Computed values

* the reaction Co(CH2CHCH2)* → Co(CH2CHCH)* + H* on Co/Si-terminated CoSi2(110): optB88-vdW//rev-vdW-DF2 (remark: this method puts whole depositions too far uphill) surface reaction energy ΔE, each adsorbate in its own cell 0.18 eV
* reaction MoH2Cp2* → MoHCp2* + H* on Mo/Si-terminated tetragonal MoSi2(110): r2SCAN+rVV10//rev-vdW-DF2 (remark: this method puts whole depositions too far uphill) surface reaction energy ΔE, each adsorbate in its own cell 0.35 eV